According to N12, a neutral Ru-on-Pt antisite (site 1 of 2) in Mo3RuIrPt in Amm2 (36-atom cell) has an electronic DOS in a window of about ±0.4 eV centered on the Fermi energy of 0.853 states/eV per atom.

According to PBEsol, a neutral Pt vacancy (site 2 of 3) in Sr2CaPt7Si2 in C2/m (36-atom cell) has an electronic DOS in a window of about ±0.4 eV centered on the Fermi energy of 0.373 states/eV per atom.

According to PBEsol, a neutral F vacancy in CaAuF4 in I4/mcm (24-atom cell) (remark: doubtful: the average over energy may be far from the value at the Fermi level itself, and can even change the other way) has an electronic DOS in a window of about ±0.4 eV centered on the Fermi energy of 0.337 states/eV per atom.

At the r2SCAN+SOC level, a hafnium atom occupying a scandium lattice site (Hf_Sc) in MgSc2Al9 in P4/mmm (1 in 8) shows an electronic DOS in a window of about ±0.4 eV centered on the Fermi energy of 0.359 states/eV per atom.

At the r2SCAN level, Hf3Ga3Al4Tl2 in F222 shows an electronic DOS in a window of about ±0.4 eV centered on the Fermi energy of 0.271 states/eV per atom and an energy of mixing ΔE_mix (reference states: HfGaAl2 and HfGaTl2, both in space group I4/mmm) of 23.98 meV per atom.

At the HSE06 level, a vanadium atom occupying a titanium lattice site in anti-rutile Ti2N (12.5% V) shows an electronic DOS in a window of about ±0.4 eV centered on the Fermi energy of 0.353 states/eV per atom.

According to PBEsol, a gallium atom occupying a boron lattice site (Ga_B) (9-fold site) in HfNb2B4 in Immm (1 in 20) has an electronic DOS in a window of about ±0.4 eV centered on the Fermi energy of 0.185 states/eV per atom.

At the r2SCAN+rVV10 level, Ba2CoNiGa4 in P-1 shows an electronic DOS in a window of about ±0.4 eV centered on the Fermi energy of 0.649 states/eV per atom.